At the AM05 level, ScPtAg2 (P4/mmm) (remark: doubtful: it includes the strain energy of another functional's geometry) shows a formation energy of -0.44 eV per atom. According to hybrid DFT (HSE06), Al2Li3PdZr2 (P3m1, No. 156) (remark: doubtful: this method may have relaxed the cell to another structure than the given one) has a formation energy of -0.19 eV per atom. According to PET-OMat-S (machine-learned potential), Co4TaTi3 (R-3m, No. 166) has a formation energy of -0.32 eV per atom. At the DFT (PBEsol) level, Ba2SrUO6 (R-3) shows a formation energy of -3.14 eV per atom. Measurements on Ba2SrUO6 (perovskite type) find a formation enthalpy of -3257.3 kJ/mol (298.15 K, solution calorimetry). At the DFT (PBEsol) level, RbIrS2 (P63/mmc) shows a formation energy of -0.75 eV per atom. According to DFT (PBEsol), Ge2NiPtSc (I-4m2, No. 119) has a formation energy of -0.65 eV per atom. At the SCAN level, AgAl4Ni (P3m1, No. 156) (remark: doubtful: it includes the strain energy of another functional's geometry) shows a formation energy of -0.19 eV per atom. According to OFR2, Co2Sn3Y3 (C2/m, No. 12) (remark: doubtful: it includes the strain energy of another functional's geometry) has a formation energy of -0.52 eV per atom. At the PET-OMat-S (machine-learned potential) level, Co3GeNb3Si2 (P-6, No. 174) shows a formation energy of -0.55 eV per atom. According to DFT (r2SCAN), CsLaAs (Imm2) has a formation energy of -0.54 eV per atom. At the SCAN level, Be2Zn3Se2Te3 (R3m) (remark: doubtful: it includes the strain energy of another functional's geometry) shows a formation energy of -0.54 eV per atom. At the mBEEF level, AlCoSe3 (Cmc21, No. 36) (remark: doubtful: it includes the strain energy of another functional's geometry) shows a formation energy of -0.50 eV per atom.